Simulation summary

Within ωB97M-V//ωB97X-D3(BJ), gaseous SnCl3(NiPr2) (name: trichloro(diisopropylamido)tin) is found to have a N 2p share of the orbital emptied by vertical ionization of 71 %, a C 2p share of the orbital emptied by vertical ionization of 15 % and a root-mean-square radius of the orbital emptied by vertical ionization of 1.7 Å.
gaseous Zr(NH2)4 (name: tetraamidozirconium) was studied in ωB97M-V//ωB97X-D3(BJ), where its N 2p share of the orbital emptied by vertical ionization equals 95 % and its root-mean-square radius of the orbital emptied by vertical ionization equals 2.0 Å.
Within ωB97M-V//ωB97X-D3(BJ), gaseous NbF4(NCO) (name: tetrafluoro(isocyanato)niobium) is found to have a N 2p share of the orbital emptied by vertical ionization of 55 %, a O 2p share of the orbital emptied by vertical ionization of 31 %, a F 2p share of the orbital emptied by vertical ionization of 8 % and a root-mean-square radius of the orbital emptied by vertical ionization of 1.7 Å.
Within ωB97M-V//ωB97X-D3(BJ), gaseous SiH3(dmae) (name: (2-dimethylaminoethoxy)silane) is found to have a N 2p share of the orbital emptied by vertical ionization of 58 %, a H 1s share of the orbital emptied by vertical ionization of 28 %, a C 2p share of the orbital emptied by vertical ionization of 6 % and a root-mean-square radius of the orbital emptied by vertical ionization of 1.9 Å.